DFT results

Compound & System & Theory & Remark & Adsorption energy of the intact molecule, negative when bound [eV] \\
\hline
clean Cu(111) surface & (ethylcyclopentadienyl)(pyrrolyl)ruthenium adsorbed on a full inhibitor layer of butanethiol (bound by BuSH → C4H9S* + ½ H2; 6.1 per nm²), cell footprint 1.48 nm² & optB88-vdW//r2SCAN+rVV10 & not checked against measurements & -0.57 \\